Simulation summary

compound  symmetry  system  method  remark  minimum P–Se interatomic distance in charge state 0 [Å]  off-center distance of the P dopant, charge state 0 [Å]  minimum P–Se interatomic distance in charge state -2 [Å]  off-center distance of the P dopant, charge state -2 [Å]  minimum P–Se interatomic distance in charge state -4 [Å]  off-center distance of the P dopant, charge state -4 [Å]
As2Se3  No. 12  phosphorus incorporated on the arsenic sublattice, on the 4i site with 3 Se neighbours at a mean 2.47 Å  DD-RSH-CAM  this charge state isn't settled  2.27  0.12  2.28  0.70  2.26  0.71